Calculated properties

ordered Hf0.5Zr0.5Se2 (space group P-4m2, no. 115) / DFT-PBEsol (remark: without LO-TO splitting) / ω_max(Γ): 231 cm⁻¹
YGa2 (space group P6/mmm, no. 191), uniaxially strained by -1.5% along [0001] / DFT-PBEsol (remark: without LO-TO splitting) / ω_max(Γ): 272 cm⁻¹